DFT results

According to PET-OMAD-S+D3(BJ) (machine-learned potential), ordered In₀.₄Ga₀.₆P in R3m, #160 (remark: without LO-TO splitting) has a highest optical phonon frequency at Γ of 378 1/cm.